DFT results

According to r²SCAN+rVV10, a free-standing (-111) slab of monoclinic (P21/c) ZrO2 with 5 cation layers (2 × (O → 2 F) per face per cell, cell area 44 Å²) (remark: not checked against measurements) has a layer-averaged bond length for cation layer 1 (layer 1 at the face with the higher vacuum level) of 2.094 angstrom, a layer-averaged bond length for cation layer 2 (layer 1 at the face with the higher vacuum level) of 2.139 angstrom, a layer-averaged bond length for cation layer 3 (layer 1 at the face with the higher vacuum level) of 2.142 angstrom, a layer-averaged bond length for cation layer 4 (layer 1 at the face with the higher vacuum level) of 2.145 angstrom and a layer-averaged bond length for cation layer 5 (layer 1 at the face with the higher vacuum level) of 2.127 angstrom.
According to r²SCAN+rVV10, a Pca2_1 HfO2 (111) slab in vacuum (8 cation layers) (polarization along c, 1 F⁻ adsorbed on the positive surface and 1 O replaced by F on the negative surface per 45 Å² cell) (remark: not checked against measurements) has an average bond length d_avg in cation layer 1 counted from the face on the positive side of the polarization of 2.112 angstrom, an average bond length d_avg in cation layer 2 counted from the face on the positive side of the polarization of 2.130 angstrom, an average bond length d_avg in cation layer 3 counted from the face on the positive side of the polarization of 2.132 angstrom, an average bond length d_avg in cation layer 4 counted from the face on the positive side of the polarization of 2.131 angstrom, an average bond length d_avg in cation layer 5 counted from the face on the positive side of the polarization of 2.131 angstrom and an average bond length d_avg in cation layer 6 counted from the face on the positive side of the polarization of 2.131 angstrom.
At the r²SCAN+rVV10 level, a free-standing (-111) slab of monoclinic (P21/c) Hf0.5Zr0.5O2 with 5 cation layers (ordered in alternate Hf and Zr planes, both in-plane lattice constants strained by +3%, zero adsorbate coverage) (remark: not checked against measurements) shows a mean bond length in cation plane 1 from each surface, averaged over both sides of 2.131 angstrom, a mean bond length in cation plane 2 from each surface, averaged over both sides of 2.149 angstrom and a mean bond length in cation plane 3 from each surface, averaged over both sides of 2.148 angstrom.
At the r²SCAN+rVV10 level, a free-standing (100) film of 6 cation layers cut from rock salt (Fm-3m) MgO (bare) (remark: not checked against measurements) shows a mean bond length in cation plane 1 from each surface, averaged over both sides of 2.090 angstrom, a mean bond length in cation plane 2 from each surface, averaged over both sides of 2.097 angstrom and a mean bond length in cation plane 3 from each surface, averaged over both sides of 2.093 angstrom.
According to r²SCAN+rVV10, a free-standing (110) film of 4 cation layers cut from rutile (P42/mnm) TiO2 (2×1 cell, with 1 NH3 taken up on each face per 38 Å² cell) (remark: not checked against measurements) has a mean bond length in cation plane 1 from each surface, averaged over both sides of 1.933 angstrom and a mean bond length in cation plane 2 from each surface, averaged over both sides of 1.943 angstrom.
At the r²SCAN+rVV10 level, a free-standing (001) film of 2 cation layers cut from θ (C2/m) Al2O3 (indexed on a 11.8 × 2.9 × 5.6 Å cell, bare) (remark: not checked against measurements; the film left that phase as it relaxed, and what it became depends on the search) shows a mean bond length in cation plane 1 from each surface, averaged over both sides of 1.776 angstrom.
According to r²SCAN+rVV10, a free-standing (-201) film of 6 cation layers cut from β (C2/m) Ga2O3 (indexed on a 12.2 × 3.0 × 5.8 Å cell, 2×1 cell, with 6 H2O taken up on each face per 45 Å² cell) (remark: not checked against measurements) has a mean bond length in cation plane 1 from each surface, averaged over both sides of 1.926 angstrom, a mean bond length in cation plane 2 from each surface, averaged over both sides of 1.928 angstrom and a mean bond length in cation plane 3 from each surface, averaged over both sides of 1.931 angstrom.
According to r²SCAN+rVV10, an unsupported w-AlN(10-10) film (P6_3mc, 6 cation layers) (2×1 slab, coverage of 3 H2O per 31 Å² on each face) (remark: not checked against measurements) has a mean bond length in cation plane 1 from each surface, averaged over both sides of 1.841 angstrom, a mean bond length in cation plane 2 from each surface, averaged over both sides of 1.890 angstrom and a mean bond length in cation plane 3 from each surface, averaged over both sides of 1.888 angstrom.
At the r²SCAN+rVV10 level, an unsupported w-ZnO(11-20) film (P6_3mc, 10 cation layers) (each face with 1 O exchanged for NH per 29 Å²) (remark: not checked against measurements) shows a mean bond length in cation plane 1 from each surface, averaged over both sides of 1.905 angstrom, a mean bond length in cation plane 2 from each surface, averaged over both sides of 1.974 angstrom, a mean bond length in cation plane 3 from each surface, averaged over both sides of 1.970 angstrom, a mean bond length in cation plane 4 from each surface, averaged over both sides of 1.970 angstrom and a mean bond length in cation plane 5 from each surface, averaged over both sides of 1.969 angstrom.
According to r²SCAN+rVV10, a free-standing (100) film of 10 cation layers cut from rutile (P42/mnm) SnO2 (bare) (remark: not checked against measurements) has a mean bond length in cation plane 1 from each surface, averaged over both sides of 2.046 angstrom, a mean bond length in cation plane 2 from each surface, averaged over both sides of 2.061 angstrom, a mean bond length in cation plane 3 from each surface, averaged over both sides of 2.062 angstrom, a mean bond length in cation plane 4 from each surface, averaged over both sides of 2.062 angstrom and a mean bond length in cation plane 5 from each surface, averaged over both sides of 2.062 angstrom.
At the r²SCAN+rVV10 level, a freestanding rutile-type GeO2 (P42/mnm) nanosheet with (101) faces and a thickness of 6 cation layers (2×1 slab, coverage of 2 H2O per 46 Å² on each face) (remark: not checked against measurements) shows a mean bond length in cation plane 1 from each surface, averaged over both sides of 1.875 angstrom, a mean bond length in cation plane 2 from each surface, averaged over both sides of 1.887 angstrom and a mean bond length in cation plane 3 from each surface, averaged over both sides of 1.887 angstrom.